Cs₃GeSe₃ (C2/c) | r2SCAN+rVV10 | m_e* 0.87 m_e
NiSnSb (Pmn2₁) | DFT (r2SCAN) | second-order elastic constant C11 99.4 GPa | second-order elastic constant C12 101 GPa | second-order elastic constant C13 51.3 GPa | second-order elastic constant C22 118 GPa | second-order elastic constant C23 60.4 GPa | second-order elastic constant C33 194 GPa
Nb₄SnC₂S (P6̄m2) | DFT (r2SCAN) | Bader volume averaged over Nb sites 13.0 Å³ | Bader volume averaged over Sn sites 24.9 Å³ | Bader volume averaged over C sites 11.6 Å³ | Bader volume averaged over S sites 18.7 Å³
Cu2PtSn (Pmmn) | hybrid DFT (HSE06) | computed band gap 0.00 eV